Computed values

Ga2 Hf2 N1 (P63/mmc, #194), (10-10) face by r²SCAN (remark: on (10−10), with the saddle 0.06 eV below the gas) => dissociative adsorption barrier of gas-phase H2 (r2SCAN) 0 eV
Ge4 Sc1 Ta1 (Amm2, #38), (102) face by r²SCAN (remark: on the second side of (102), nearest to Ta) => dissociative adsorption barrier of gas-phase H2 (r2SCAN) 0.36 eV
B1 Cd1 Hf1 (R-3m, #166), (0001) face by r²SCAN (remark: on (0001), next to Cd) => dissociative adsorption barrier of gas-phase H2 (r2SCAN) 1.02 eV, ETS for H2 dissociation in r2SCAN 1.02 eV, final-state energy for H2 dissociation onto adjacent sites (r2SCAN) -0.02 eV
Rh1 Se8 Ti4 (P-3m1, #164), (0001) face by r²SCAN (remark: on (0001), next to Rh) => dissociative adsorption barrier of gas-phase H2 (r2SCAN) 0.01 eV, ΔE‡_diss(H2*, r²SCAN) 0.35 eV, ETS for H2 dissociation in r2SCAN 0.01 eV, final-state energy for H2 dissociation onto adjacent sites (r2SCAN) -0.14 eV